Task: estimate the hybrid DFT (HSE06) result for interstitial F in cubic La2O3 (Ia-3) (remark: the guest may have taken a host atom's site).
Answer: distance from the F atom to its nearest neighbour, La (charge +1) 2.51 Å